Yb2IrIn8 in P4/mmm, no. 123
functional: r2SCAN
F_vib(50 K): 17 meV/atom
F_vib(100 K): 10 meV/atom
F_vib(200 K): -19 meV/atom
F_vib(298 K): -61 meV/atom
F_vib(600 K): -232 meV/atom
F_vib(1000 K): -518 meV/atom

lithium biphenyldicarboxylate in P21/c, no. 14
functional: r²SCAN+rVV10
F_vib(50 K): 189 meV/atom
F_vib(100 K): 188 meV/atom
F_vib(200 K): 183 meV/atom
F_vib(298 K): 175 meV/atom
F_vib(600 K): 130 meV/atom
F_vib(1000 K): 32 meV/atom

Ba3Si4 in P42/mnm, no. 136
functional: r2SCAN
F_vib(50 K): 30 meV/atom
F_vib(100 K): 25 meV/atom
F_vib(200 K): 3 meV/atom
F_vib(298 K): -31 meV/atom
F_vib(600 K): -175 meV/atom
F_vib(1000 K): -425 meV/atom

low-temperature germanium(IV) sulfide in Fdd2, no. 43
functional: r²SCAN+rVV10
F_vib(50 K): 43 meV/atom
F_vib(100 K): 39 meV/atom
F_vib(200 K): 23 meV/atom
F_vib(298 K): -3 meV/atom
F_vib(600 K): -123 meV/atom
F_vib(1000 K): -340 meV/atom

Na2Ca3Si3O10 in C2/c, no. 15
functional: r2SCAN
F_vib(50 K): 79 meV/atom
F_vib(100 K): 78 meV/atom
F_vib(200 K): 70 meV/atom
F_vib(298 K): 55 meV/atom
F_vib(600 K): -23 meV/atom
F_vib(1000 K): -181 meV/atom

CuMg2V2O8 in P21/c, no. 14
functional: r2SCAN
F_vib(50 K): 75 meV/atom
F_vib(100 K): 74 meV/atom
F_vib(200 K): 67 meV/atom
F_vib(298 K): 53 meV/atom
F_vib(600 K): -24 meV/atom
F_vib(1000 K): -180 meV/atom

iridium trifluoride in Fd-3m, no. 227
functional: r2SCAN
F_vib(50 K): 59 meV/atom
F_vib(100 K): 57 meV/atom
F_vib(200 K): 45 meV/atom
F_vib(298 K): 25 meV/atom
F_vib(600 K): -74 meV/atom
F_vib(1000 K): -260 meV/atom

Cs3Ac3ThSe8 in R-3m, no. 166
functional: r²SCAN+rVV10
F_vib(50 K): 17 meV/atom
F_vib(100 K): 8 meV/atom
F_vib(200 K): -23 meV/atom
F_vib(298 K): -66 meV/atom
F_vib(600 K): -242 meV/atom
F_vib(1000 K): -536 meV/atom

GaTeCl in Pnnm, no. 58
functional: r²SCAN+rVV10
F_vib(50 K): 26 meV/atom
F_vib(100 K): 21 meV/atom
F_vib(200 K): -4 meV/atom
F_vib(298 K): -39 meV/atom
F_vib(600 K): -190 meV/atom
F_vib(1000 K): -450 meV/atom

Mn5Si3-type Zr5Si3
functional: r2SCAN
F_vib(50 K): 40 meV/atom
F_vib(100 K): 38 meV/atom
F_vib(200 K): 24 meV/atom
F_vib(298 K): 0.0 meV/atom
F_vib(600 K): -114 meV/atom
F_vib(1000 K): -325 meV/atom

cesium hexatantalate in I4/m, no. 87
functional: r2SCAN
F_vib(50 K): 54 meV/atom
F_vib(100 K): 50 meV/atom
F_vib(200 K): 32 meV/atom
F_vib(298 K): 6 meV/atom
F_vib(600 K): -111 meV/atom
F_vib(1000 K): -323 meV/atom

AgCd2AlO4 in I-42m
functional: r2SCAN
F_vib(50 K): 57 meV/atom
F_vib(100 K): 53 meV/atom
F_vib(200 K): 36 meV/atom
F_vib(298 K): 12 meV/atom
F_vib(600 K): -100 meV/atom
F_vib(1000 K): -304 meV/atom